| Crystal | Symmetry | Functional | Remark | Result |
|---|---|---|---|---|
| CsGaF4 (cesium gallium fluoride) | P4/mmm | DFT (r2SCAN) | - | hole mass (harmonic mean over directions) 2.217 m_e |
| CsKH2S2 | Pm | DFT (r2SCAN) | doubtful | hole mass (harmonic mean over directions) 1.112 m_e |
| Sc2In2YN5 | R3m | DFT (LDA) | - | hole mass (harmonic mean over directions) 0.401 m_e |
| KMgCuSe2 (potassium magnesium copper selenide) | P2/c | DFT (LDA) | - | hole mass (harmonic mean over directions) 0.986 m_e |
| Cu2InBSe4 | I-4 | r2SCAN+SOC | - | hole mass (harmonic mean over directions) 0.284 m_e |
| LiLaSe2 | P-3m1 | LMBJ | doubtful | hole mass (harmonic mean over directions) 0.784 m_e |
| Zn2Ge2P3Bi | C2 | DFT (LDA) | - | hole mass (harmonic mean over directions) 0.267 m_e |
| MnNi2O6 | P-31m | DFT (PBEsol) | - | hole mass (harmonic mean over directions) 3.173 m_e; largest spin moment on one atom 2.790 μB |
| Pb2CdS2Se | P3m1 | DFT (PBEsol) | - | hole mass (harmonic mean over directions) 0.357 m_e; shear modulus (Hill average) 25.27 GPa; Young's modulus (Hill average) 67.03 GPa; elastic constant C11 95.14 GPa; elastic constant C12 48.50 GPa |
| ordered Mg0.5Hg0.5S | R3m | DFT (PBEsol) | - | hole mass (harmonic mean over directions) 0.265 m_e; shear modulus (Hill average) 16.52 GPa; Young's modulus (Hill average) 45.29 GPa; energy relative to the P-4m2 structure 1.55 meV/atom; longitudinal speed of sound in a polycrystal 4.012 km/s |
| Cd2InPN4 | Pmn2_1 | r2SCAN+D4 | - | hole mass (harmonic mean over directions) 1.089 m_e |
| Ga2IClBr4 | P1 | optB88-vdW | - | hole mass (harmonic mean over directions) 1.163 m_e |
| ordered AlP0.6Sb0.4 | R3m | DFT (PBEsol) | doubtful: the gap is so narrow that the bands may be inverted | hole mass (harmonic mean over directions) 0.251 m_e |
| KTlPdCl3Br | Pm | rVV10 | doubtful | hole mass (harmonic mean over directions) 1.428 m_e |
| Cs4AgAuPAs | Cm | r2SCAN+D4 | - | hole mass (harmonic mean over directions) 1.071 m_e |
| YBi3O4Se2 | Amm2 | DFT (r2SCAN) | - | hole mass (harmonic mean over directions) 0.547 m_e; highest zone-centre vibration of the computed cell 522.2 cm⁻¹; energy of mixing from Bi2O2Se and Y2O2Se in the I4/mmm structure 1.794 meV/atom |
| ordered Sc2Se0.5S2.5 | Pm | vdW-DF2 | - | hole mass (harmonic mean over directions) 0.449 m_e; energy of mixing from Sc2Se3 and Sc2S3 in the P21/m structure 2.359 meV/atom |
| LiAgS (lithium silver sulfide) | F-43m | DFT (r2SCAN) | - | hole mass (harmonic mean over directions) 0.260 m_e |
| ZnSiPAs | Cc | DFT (r2SCAN) | - | hole mass (harmonic mean over directions) 0.237 m_e |
| Mg3Ge2ZnO6 | Pm | DFT (LDA) | - | hole mass (harmonic mean over directions) 2.370 m_e |
| NaPbIrH6 (sodium lead iridium hydride) | P3m1 | DFT (LDA) | - | hole mass (harmonic mean over directions) 0.706 m_e; shear modulus (Hill average) 7.79 GPa; Young's modulus (Hill average) 21.40 GPa; elastic constant C11 71.51 GPa; elastic constant C12 25.47 GPa |
| GaNbO4 (gallium niobium oxide) | I-4 | DFT (r2SCAN) | doubtful | hole mass (harmonic mean over directions) 3.858 m_e |
| CdZn2In2O6 (cadmium zinc indium oxide) | R3m | LMBJ | - | hole mass (harmonic mean over directions) 1.929 m_e |
| Mg4SnSiO8 | F-43m | SCAN | doubtful | hole mass (harmonic mean over directions) 3.425 m_e |
| SrPtWO6 | P312 | MN15-L | - | hole mass (harmonic mean over directions) 1.469 m_e |
| Li2GeS3 | Cc | HLE16 | doubtful | hole mass (harmonic mean over directions) 1.489 m_e |
| CsMgN3O6 | R3 | DFT (r2SCAN) | doubtful | hole mass (harmonic mean over directions) 4.534 m_e |
| SrCaMgP2 | Cmc21 | DFT (r2SCAN) | - | hole mass (harmonic mean over directions) 0.512 m_e |
| Rb2ZnO2 (rubidium zinc oxide) | Ibam | DFT (r2SCAN) | doubtful | hole mass (harmonic mean over directions) 5.592 m_e |
| NaSr2InI2Br4 | P1 | DFT (r2SCAN) | doubtful | hole mass (harmonic mean over directions) 3.584 m_e |
| Cu2B2STeSe2 | C2 | DFT (PBEsol) | - | hole mass (harmonic mean over directions) 0.257 m_e; shear modulus (Hill average) 52.62 GPa; Young's modulus (Hill average) 134.3 GPa; highest zone-centre vibration of the computed cell 610.4 cm⁻¹; energy of mixing from Cu2B2SSe3 and Cu2B2STe3 in the C2 structure 13.69 meV/atom; Poisson's ratio (Hill average) 0.276 |
| Ga2SSe2 | Imm2 | DFT (PBEsol) | doubtful | hole mass (harmonic mean over directions) 1.014 m_e |